compound, case, theory, remark, result
a-Si3N4 with an areal density of 4.3 per nm² for NH2 and 4.3 per nm² for NH, "reaction Ge2H6 → Ge2H5* + H* (with the H going to the surface's N, opening one of the surface's Si-N bonds), lateral cell area: 1.16 nm²", optB88-vdW//r2SCAN+rVV10, r2SCAN+rVV10 missed its lab check on barriers; its edge-sharing tetrahedra may be unusually reactive; one patch of a glass that a learned potential made; the slab has a lower form, Ea from the adsorbed state 0.77 eV; saddle-point energy relative to the isolated reactants 0.21 eV
amorphous SiO2 with 4.1 OH per nm², "reaction O-H* + B2H6 → O-BH2* + BH3* + H2 (with further changes of bonds), 1.45 nm² cell", rev-vdW-DF2//r2SCAN+rVV10, r2SCAN+rVV10 missed its lab check on barriers; one patch of a glass that a learned potential made; other bonds change too; the slab has a lower form, Ea from the adsorbed state 0.92 eV; saddle-point energy relative to the isolated reactants 0.53 eV
(2×1)-reconstructed Si(100) carrying one F on every dimer atom, "etch step (*Ge)SiF3 + *Ge-F → *Ge + *Ge + SiF4(g) (SiF4 leaving, with a neighbour's F; once the site has reacted with 2 F2; Ge in place of two of the site's Si neighbours), lateral cell area of 1.18 nm²", r2SCAN+rVV10, this method missed its lab check on barriers, Ea 0.61 eV; reverse barrier from the adsorbed products 1.12 eV
"hydroxylated monoclinic ZrO2(-111), with 4.5 bridging OH per nm²", "reaction O-H* + SiH(NMe2)3 → O-SiH(NMe2)2* + HNMe2 (first ligand exchange), 1.33 nm² cell", HSE06-D3(BJ)//r2SCAN+rVV10, r2SCAN+rVV10 missed its lab check on barriers; a more strongly bound state lies off this path, activation barrier from the adsorbed state 0.53 eV
(001)-oriented GaAs with a clean c(4×4)α surface, "reaction SiH4(g) → SiH3* + H* (dissociative adsorption; SiH3 goes to the As atom and H to the Ga atom) at the two atoms of one dimer (bare Ga and bare As), central dimer of the block, 1.28 nm² surface cell", r2SCAN+rVV10, this method missed its lab check on barriers, "activation barrier from the adsorbed state 1.06 eV; energy of the transition state above the separated reactants 0.72 eV; reverse activation barrier Ea(rev) 1.25 eV; overall barrier height, largest energy difference between any state and a later, higher one 1.06 eV"
otherwise adsorbate-free Ge(001)-(2×1), "reaction Cl* + H* → HCl(g) (recombinative desorption) at the two atoms of one dimer (Ge-Cl and Si-H), 2.56 nm² slab cell", RPBE//r2SCAN+rVV10, r2SCAN+rVV10 missed its lab check on barriers; the saddle may be that of another motion, "Ea 1.83 eV; reverse barrier relative to an intermediate state 1.13 eV; overall activation energy, largest rise from any state to a later one, with desorption included 1.83 eV"
amorphous silicon oxycarbide with 9% C and no H (modelled as Si42C10O64), "reaction Si-C + NH3 → Si-NH2 + H-C of one molecule with one Si-C bond, at one 1.89 Å bond picked as typical, with the attacked Si bonded to 2 O and 2 C, and the leaving C to 4 Si at angles of 84°, 103° and 112° to the bond", rev-vdW-DF2 on r2SCAN+rVV10 geometries, "barely checked against measurements; the glass is a bond-switching model; other bonds change too; probably about 0.2 eV too low, to judge by coupled cluster on molecules; includes the molecule's move from another atom, where it may react more easily", activation energy Ea from the lowest-energy pre-reaction state at the bond 3.05 eV
"fluorinated bixbyite Y2O3(111), with 3.1 F per nm²", "ligand transfer F* + Si(CH3)4 → CH3* + SiF(CH3)3, which hands CH3 to a top Y atom (originally bonded to 3 O and 3 F), 1.94 nm² cell", RPBE//r2SCAN+rVV10, r2SCAN+rVV10 missed its lab check on barriers, "intrinsic activation energy (relative to the adsorbed reactant) 3.32 eV; ΔETS (relative to the separated reactants) 3.56 eV; reverse barrier from the adsorbed products 2.15 eV; overall energy barrier, desorption included (largest energy rise from any state to any later state) 3.56 eV"
"a-Al2O3 surface, OH coverage 7.2 nm⁻²", "etch step *Al + *OH + HF(g) + H2O(g) → *Al-F + H2O(g) + H2O(g) (HF turning OH into H2O, with H2O as the proton's relay), lateral cell area of 1.11 nm²", RPBE//r2SCAN+rVV10, "not checked against measurements; a lower path may exist; one patch of a glass that a learned potential made; the surface is metastable, as it has a lower form", intrinsic activation energy (relative to the adsorbed reactant) 0.36 eV; ΔETS (relative to the separated reactants) -0.37 eV; reverse barrier from the adsorbed products 0.28 eV
bare β-Ga2O3(010), "reaction Hf(NMe2)4 → Hf(NMe2)3* + NMe2* (dissociative adsorption), 1.37 nm² cell", r2SCAN+rVV10, this method missed its lab check on barriers; a lower path may exist; the saddle may be that of another motion, activation barrier from the adsorbed state 0.31 eV; energy of the transition state above the separated reactants -4.81 eV; reverse activation barrier Ea(rev) 1.78 eV
adsorbate-free anatase TiO2(101), "etch step SOCl2(g) → Cl (on 1 Ti) + SOCl (on 1 O and 1 Ti) (SOCl2 breaking its S-Cl bond), periodic slab with a lateral area of 1.16 nm²", r2SCAN+rVV10, not checked against measurements, energy barrier from the adsorbed reactants to the transition state 0.43 eV; ΔETS vs. isolated reactants -0.40 eV; backward barrier 0.94 eV; ΔE‡_overall (maximum of Ej − Ei with state j after state i) 0.43 eV
"otherwise clean GaN(10-10), with one In atom in the nearest like top site that isn't bonded to the site", "reaction H* + H* → H2(g) (recombinative desorption) at two bonded surface atoms (Ga-H and N-H), 1.32 nm² cell", ωB97M-V//r2SCAN+rVV10, r2SCAN+rVV10 missed its lab check on barriers, Ea 2.68 eV; reverse barrier from the adsorbed products 0.83 eV